First-principles data

Calculations on interstitial H at the coincidence interface of Si-terminated CoSi2(111) with β-Si3N4(0001) (area per solute 0.49 nm², supercell with 4:1 surface cells, rotation angle 0°, in-plane strains in Si3N4 of -1.2% and -1.2%) with PBEsol (remark: the same calculation in r2SCAN missed its lab check; an idealized interface, with no sites tried inside the Si3N4; depends on the coverage, as the cell is narrow; the fracture surfaces are metastable; holds only for this coverage, as the guest rebuilds the face; includes a transfer of charge that parted faces wouldn't have) yield a free-surface minus interface segregation energy per solute atom (Rice-Wang, negative = embrittling), with the solute on the Si3N4 fracture surface of -0.55 eV.
Calculations on Mn occupying Al sites at the coincidence-lattice interface of Al3Sc(111) against Ta-terminated TaN(0001) (WC structure) (area per solute 0.87 nm², supercell with 1:4 surface cells, rotation angle 0°, in-plane strains in TaN of -1.6% and -1.6%) with RPBE (remark: the same calculation in r2SCAN missed its lab check; an idealized interface, with no sites tried inside the TaN; the conductor would break within itself first) yield a free-surface minus interface segregation energy per solute atom (Rice-Wang, negative = embrittling), with the solute on the Al3Sc fracture surface of -0.03 eV.
Calculations on Ag at the Σ3 (112)[1-10] symmetric tilt grain boundary in fcc Ir (one solute atom per 0.72 nm²) with PBEsol (remark: only its sign in r2SCAN was checked against measurements) yield a Rice-Wang change in work of separation per solute atom, solute left in its as-cleaved position (negative if embrittling) of -0.45 eV.
Calculations on interstitial B at the metastable form of the coincidence interface of C54 TiSi2(001) with N-terminated TiN(111) (one solute per 1.38 nm² of interface, 7:19 surface-cell match, rotation angle 4.2°, TiN under -3.1% and -3.6% in-plane strain, a shortest, c longest) with r2SCAN (remark: this method missed its lab check; an idealized interface, with no sites tried inside the TiN; the clean interface may be only metastable; the fracture surfaces are metastable; may depend strongly on the coverage; the host has moments that may be an artifact; the conductor would break within itself first) yield a free-surface minus interface segregation energy per solute atom (Rice-Wang, negative = embrittling), with the solute on the TiN fracture surface of -2.24 eV and a change in work of separation per unit area, solute on the TiN fracture surface of -0.26 J/m².
With RPBE+D4, we obtain for F impurity at the coincidence-matched Ru(0001)/bilayer-graphene heterointerface (one solute atom per 0.82 nm², matched at 13:16 surface cells, rotated by 13.9°, graphene strained by -1% and -1%) (remark: the same calculation in r2SCAN missed its lab check; an idealized interface, with no sites tried inside the graphene; its dispersion energy is unsure; its electronic state is unsure) a W_sep(with solute) − W_sep(clean) per solute atom (Rice-Wang, solute on the graphene fracture surface) of 0.26 eV.
Calculations on interstitial O at the Σ3 (112)[1-10] symmetric tilt grain boundary in rock-salt TiN (1 solute atom per 0.88 nm²) with RPBE (remark: not checked against measurements) yield a Rice-Wang change in work of separation per solute atom, solute left in its as-cleaved position (negative if embrittling) of 0.60 eV.
With RPBE+D4, we obtain for interstitial C at the coincidence interface of C54 TiSi2(001) with two sheets of graphene (one solute atom per 0.59 nm², matched at 1:4 surface cells, rotated by 0.1°, graphene strained by -2.8% and -3.4%, with a the shortest axis and c the longest) (remark: the same calculation in r2SCAN missed its lab check; an idealized interface, with no sites tried inside the graphene; may depend strongly on the coverage; the fracture surfaces are metastable) a free-surface minus interface segregation energy per solute atom (Rice-Wang, negative = embrittling), with the solute on the TiSi2 fracture surface of -0.72 eV.
With PBEsol, we obtain for Zn at the coincidence-site interface formed by Ru(0001) and WC-structure TaN(0001) with Ta termination (area per solute 1.01 nm², supercell with 16:13 surface cells, rotation angle 13.9°, in-plane strains in TaN of 2.2% and 2.2%) (remark: the same calculation in r2SCAN missed its lab check; an idealized interface, with no sites tried inside the TaN; the conductor would break within itself first) a free-surface minus interface segregation energy per solute atom (Rice-Wang, negative = embrittling), with the solute on the TaN fracture surface of -0.63 eV.
With r2SCAN, we obtain for Ti substituting for Mo at the coincidence interface of tetragonal MoSi2(110) with Ti-terminated TiN(111) (one solute atom per 0.71 nm², matched at 4:9 surface cells, rotated by 0.1°, TiN strained by 0.9% and 0.6%) (remark: this method missed its lab check; an idealized interface, with no sites tried inside the TiN; may not be fully relaxed; the conductor would break within itself first) a free-surface minus interface segregation energy per solute atom (Rice-Wang, negative = embrittling), with the solute on the MoSi2 fracture surface of -0.69 eV and a change in work of separation per unit area, solute on the MoSi2 fracture surface of -0.16 J/m².
Calculations on Ti substituting for Rh at the Σ3 (111)[1-10] symmetric tilt grain boundary in RhAl with the CsCl structure (1 solute atom per 0.61 nm²) with RPBE (remark: not checked against measurements; the fracture surfaces are metastable) yield a Rice-Wang change in work of separation per solute atom, solute left in its as-cleaved position (negative if embrittling) of -0.14 eV.
With PBEsol, we obtain for Cu substituting for Al at the NiAl(110)/Si-terminated 3C-SiC(111) coincidence interface (area per solute 1.16 nm², supercell with 10:14 surface cells, rotation angle 10.9°, in-plane strains in SiC of 1.4% and -0.6%) (remark: the same calculation in r2SCAN missed its lab check; an idealized interface, with no sites tried inside the SiC) a free-surface minus interface segregation energy per solute atom (Rice-Wang, negative = embrittling), with the solute on the NiAl fracture surface of 0.36 eV.
Calculations on P substituting for Ti at the coincidence interface of C54 TiSi2(001) with Ru(0001) (one solute atom per 0.79 nm², matched at 1:3 surface cells, rotated by 29.9°, Ru strained by 2% and 1.4%, with a the shortest axis and c the longest) with RPBE (remark: the same calculation in r2SCAN missed its lab check; an idealized interface, with no sites tried inside the Ru; the conductor would break within itself first) yield a free-surface minus interface segregation energy per solute atom (Rice-Wang, negative = embrittling), with the solute on the TiSi2 fracture surface of -1.57 eV.
With r2SCAN, we obtain for V-doped Σ7 (21-30)[0001] symmetric tilt grain boundary of hcp Ru (1 solute atom per 0.61 nm²) (remark: only its sign was checked against measurements; the host has moments that may be an artifact) a solute-induced change in the work of separation per solute atom in the Rice-Wang model, lowest-energy site on either fracture surface (negative = embrittling) of 0.06 eV and a work of separation with solute minus that without, per area (solute at the most stable site of either fracture surface) of 0.02 J/m².
With RPBE, we obtain for Ru dopant at the fcc-Cu Σ19[1-10](331) STGB (1 solute atom per 1.11 nm²) (remark: only its sign in r2SCAN was checked against measurements) a solute-induced change in the work of separation per solute atom in the Rice-Wang model, lowest-energy site on either fracture surface (negative = embrittling) of 0.13 eV.
Calculations on interfacial Mg at coincident Ru(0001)/w-AlN(000-1) (N-terminated) (area per solute 0.76 nm², supercell with 4:3 surface cells, rotation angle 30°, in-plane strains in AlN of 0.5% and 0.5%) with PBEsol (remark: the same calculation in r2SCAN missed its lab check; an idealized interface, with no sites tried inside the AlN; includes a transfer of charge that parted faces wouldn't have) yield a free-surface minus interface segregation energy per solute atom (Rice-Wang, negative = embrittling), with the solute on the AlN fracture surface of -3.12 eV.
Calculations on interstitial O at the coincidence interface of Si-terminated NiSi2(111) with N-terminated TiN(111) (one solute atom per 0.88 nm², matched at 7:12 surface cells, rotated by 10.9°, TiN strained by -2.8% and -2.8%) with RPBE (remark: the same calculation in r2SCAN missed its lab check; an idealized interface, with no sites tried inside the TiN; the fracture surfaces are metastable; the conductor would break within itself first) yield a free-surface minus interface segregation energy per solute atom (Rice-Wang, negative = embrittling), with the solute on the NiSi2 fracture surface of -1.13 eV.